Within r2SCAN+rVV10, a surface Ru atom (bonded to O and 9 Ru; 1.1 Å below the surface's top heavy atom; one of 12 alike) of 0.25 ML O(hcp)/Ru(0001)-(2×2) is found to have a Ru–O bond length of 2.00 angstrom, a shortest Ru–Ru bond length of 2.54 angstrom and a max. Ru-Ru bond distance of 2.86 angstrom.